{"formula": "beta-LiSn", "case": "r2SCAN structure", "xc": "r²SCAN + spin-orbit coupling + Boltzmann transport with a constant relaxation time", "remark": "the same calculation in r2SCAN missed its lab check on Hall coefficients for a constant mean free path", "low-field ordinary Hall constant at 295 K for a field applied along the a direction (positive if hole-like) [×10⁻¹⁰ m³/C]": 7.02, "ordinary Hall resistivity per unit field ρH/B at 295 K for weak B along c (negative for electron-like conduction) [×10⁻¹⁰ m³/C]": 2.01, "directionally averaged low-field Hall coefficient R0 at T = 295 K [×10⁻¹⁰ m³/C]": 5.35}
{"formula": "KHg", "sg": "No. 2", "case": "r2SCAN structure, axes a < b < c", "xc": "LAK + Boltzmann transport with a constant relaxation time", "remark": "the same calculation in r2SCAN missed its lab check on Hall coefficients for a constant mean free path; a component's sign depends on the scattering that is assumed; so anisotropic that a polycrystal's value can lie far from the mean", "directionally averaged low-field Hall coefficient R0 at T = 295 K [×10⁻¹⁰ m³/C]": -9.29}
{"formula": "pyrite-type PtBi2", "case": "r2SCAN structure", "xc": "PBEsol + Boltzmann transport with a constant relaxation time", "remark": "the same calculation in r2SCAN missed its lab check on Hall coefficients for a constant mean free path; without dispersion, so weakly bound layers or chains may lie too far apart; the mean Hall coefficient's sign depends on the scattering that is assumed", "ordinary low-field Hall coefficient RH at 295 K (negative for electrons) [×10⁻¹⁰ m³/C]": -1.24}
{"formula": "CaGa2", "sg": "No. 194", "case": "r2SCAN structure", "xc": "HSE06 + Boltzmann transport with a constant relaxation time", "remark": "the same calculation in r2SCAN missed its lab check on Hall coefficients for a constant mean free path; the mean Hall coefficient's sign depends on the scattering that is assumed", "low-field ordinary Hall constant at 295 K for a field applied along the a direction (positive if hole-like) [×10⁻¹⁰ m³/C]": 52.3, "ordinary Hall resistivity per unit field ρH/B at 295 K for weak B along c (negative for electron-like conduction) [×10⁻¹⁰ m³/C]": 21.8, "directionally averaged low-field Hall coefficient R0 at T = 295 K [×10⁻¹⁰ m³/C]": 42.1}
{"formula": "TiS", "sg": "No. 187", "case": "r2SCAN structure", "xc": "PBEsol + Boltzmann transport with a constant mean free path", "remark": "the same calculation in r2SCAN missed its lab check; a component's sign depends on the scattering that is assumed", "low-field ordinary Hall constant at 295 K for a field applied along the a direction (positive if hole-like) [×10⁻¹⁰ m³/C]": 41.9, "ordinary Hall resistivity per unit field ρH/B at 295 K for weak B along c (negative for electron-like conduction) [×10⁻¹⁰ m³/C]": -4.78, "directionally averaged low-field Hall coefficient R0 at T = 295 K [×10⁻¹⁰ m³/C]": 26.3}
{"formula": "La2Au", "sg": "No. 62", "case": "r2SCAN structure, axes b < a < c", "xc": "r²SCAN + spin-orbit coupling + Boltzmann transport with a constant relaxation time", "remark": "the same calculation in r2SCAN missed its lab check on Hall coefficients for a constant mean free path; a component's sign depends on the scattering that is assumed; so anisotropic that a polycrystal's value can lie far from the mean", "low-field ordinary Hall constant at 295 K for a field applied along the a direction (positive if hole-like) [×10⁻¹⁰ m³/C]": 5.22, "ordinary Hall coefficient R0 at 295 K in a weak field parallel to b (negative for electron-like carriers) [×10⁻¹⁰ m³/C]": 8.63, "ordinary Hall resistivity per unit field ρH/B at 295 K for weak B along c (negative for electron-like conduction) [×10⁻¹⁰ m³/C]": 0.855, "directionally averaged low-field Hall coefficient R0 at T = 295 K [×10⁻¹⁰ m³/C]": 4.90}
{"formula": "LaOs4As12", "sg": "No. 204", "case": "r2SCAN structure", "xc": "HSE06 + Boltzmann transport with a constant mean free path", "remark": "the same calculation in r2SCAN missed its lab check", "ordinary low-field Hall coefficient RH at 295 K (negative for electrons) [×10⁻¹⁰ m³/C]": 18.4}
{"formula": "NaAuSn", "sg": "No. 62", "case": "r2SCAN structure, axes b < a < c", "xc": "r²SCAN + Boltzmann transport with a constant mean free path", "remark": "this method missed its lab check; the bands' parts of the mean Hall coefficient nearly cancel, so unequal scattering could change even its sign", "low-field ordinary Hall constant at 295 K for a field applied along the a direction (positive if hole-like) [×10⁻¹⁰ m³/C]": 1.42, "ordinary Hall coefficient R0 at 295 K in a weak field parallel to b (negative for electron-like carriers) [×10⁻¹⁰ m³/C]": -4.15, "ordinary Hall resistivity per unit field ρH/B at 295 K for weak B along c (negative for electron-like conduction) [×10⁻¹⁰ m³/C]": -4.18, "directionally averaged low-field Hall coefficient R0 at T = 295 K [×10⁻¹⁰ m³/C]": -2.31}
{"formula": "BaSb3", "sg": "No. 12", "case": "r2SCAN structure, axes c < b < a", "xc": "r²SCAN + spin-orbit coupling + Boltzmann transport with a constant mean free path", "remark": "the same calculation in r2SCAN missed its lab check; without dispersion, so weakly bound layers or chains may lie too far apart; the mean Hall coefficient's sign depends on the scattering that is assumed; so anisotropic that a polycrystal's value can lie far from the mean", "directionally averaged low-field Hall coefficient R0 at T = 295 K [×10⁻¹⁰ m³/C]": -17.3}
{"formula": "YPd2Ge", "sg": "No. 62", "case": "r2SCAN structure, axes c < b < a", "xc": "r²SCAN + spin-orbit coupling + Boltzmann transport with a constant mean free path", "remark": "the same calculation in r2SCAN missed its lab check; so anisotropic that a polycrystal's value can lie far from the mean", "low-field ordinary Hall constant at 295 K for a field applied along the a direction (positive if hole-like) [×10⁻¹⁰ m³/C]": -1.86, "ordinary Hall coefficient R0 at 295 K in a weak field parallel to b (negative for electron-like carriers) [×10⁻¹⁰ m³/C]": 3.61, "ordinary Hall resistivity per unit field ρH/B at 295 K for weak B along c (negative for electron-like conduction) [×10⁻¹⁰ m³/C]": -12.4, "directionally averaged low-field Hall coefficient R0 at T = 295 K [×10⁻¹⁰ m³/C]": -3.56}
{"formula": "LuAu3Al7", "sg": "No. 167", "case": "r2SCAN structure", "xc": "r²SCAN + Boltzmann transport with a constant mean free path", "remark": "this method missed its lab check; so anisotropic that a polycrystal's value can lie far from the mean", "low-field ordinary Hall constant at 295 K for a field applied along the a direction (positive if hole-like) [×10⁻¹⁰ m³/C]": 11.3, "ordinary Hall resistivity per unit field ρH/B at 295 K for weak B along c (negative for electron-like conduction) [×10⁻¹⁰ m³/C]": 5.15, "directionally averaged low-field Hall coefficient R0 at T = 295 K [×10⁻¹⁰ m³/C]": 9.26}
{"formula": "ScBe5", "sg": "No. 191", "case": "r2SCAN structure", "xc": "r²SCAN + Boltzmann transport with a constant relaxation time", "remark": "this method missed its lab check on Hall coefficients for a constant mean free path", "low-field ordinary Hall constant at 295 K for a field applied along the a direction (positive if hole-like) [×10⁻¹⁰ m³/C]": 2.04, "ordinary Hall resistivity per unit field ρH/B at 295 K for weak B along c (negative for electron-like conduction) [×10⁻¹⁰ m³/C]": 0.924, "directionally averaged low-field Hall coefficient R0 at T = 295 K [×10⁻¹⁰ m³/C]": 1.67}